First-principles data

r2SCAN ΔSCF on r2SCAN+rVV10 geometries gives a surface Hf atom (bonded to 4 O and 2 F, and to O of the adsorbate; 1.0 Å below the adsorbate-free surface's top heavy atom) beside intact adsorbed H2O on fluorinated monoclinic HfO2(001), with 7.6 bridging F per nm² (coverage 0.95 per nm²) (remark: its lab check passed, but had no case like this; one of several forms of this termination; the surface is metastable, as it has a lower form; less sure for a transition metal in a compound) a core-level Hf 4f7/2 binding-energy shift (relative to the substrate's own line) of 0.20 eV, an initial-state part of the Hf 4f7/2 shift (relative to the substrate's own line) of -0.16 eV and a final-state (screening) part of the Hf 4f7/2 shift (relative to the substrate's own line) of 0.36 eV.